Simulation summary

Within transition-state theory on optB88-vdW//r2SCAN+rVV10 (no better than guessing on published processes), the initial uptake of bis(ethylcyclopentadienyl)ruthenium with no inhibitor on bare WC(0001), ending in W versus methylated amorphous SiO2 (a model of SiOCH), with 2.8 Si-CH3 and 1.4 OH per nm² (precursor at 10 Pa) (remark: r2SCAN+rVV10 missed its lab check on sticking probabilities; first steps on ideal surfaces, not a film's selectivity; one patch of a glass that a learned potential made; the slab may have a lower form; this approach missed its lab check on selectivity; uptake on SiOCH may be too high; uptake on WC(0001) may be too high) is found to have a log₁₀ of the uptake-rate ratio of WC(0001) to SiOCH at 250 °C of 14.7 and a log₁₀ of the uptake-rate ratio of WC(0001) to SiOCH at 350 °C of 12.4.